Calculations on the Mg solute atom at the (100) surface of Cu [#225] (unreconstructed vicinal (9 -1 1) surface, steps along [011], terrace width 11.4 Å, one Mg per 7.6 Å of step length, Mg adatom at a terrace site) with GGA-PBEsol yield a Δz above the unrelaxed top layer of the terrace of 1.88 Å and a shortest magnesium-copper distance of 2.60 Å. With GGA-PBEsol, we obtain for O atom adsorption on the (111) surface of Ir [#225] (O in a mid-terrace fcc site on unreconstructed vicinal (332), coordinated to 3 terrace Ir, close-packed B-type steps (triangular microfacet), terrace width 12.5 Å, one O per 8.1 Å of step) a Δz above the unrelaxed top layer of the terrace of 1.28 Å and a shortest oxygen-iridium distance of 2.05 Å.